Simulation summary

Calculations on Cs4Mo3O10(OH)2 (P-1) with DFT (r2SCAN) yield a volume of 20 Å³/atom.

With DFT (r2SCAN), we obtain for BaAl3 (P-1) (no spin) a volume of 26 Å³/atom.

Calculations on RhPdSi2 (P21/m) with DFT (r2SCAN) yield a volume of 14 Å³/atom.

With r²SCAN+rVV10, we obtain for LiSrVS4 (I-4) a volume of 23 Å³/atom.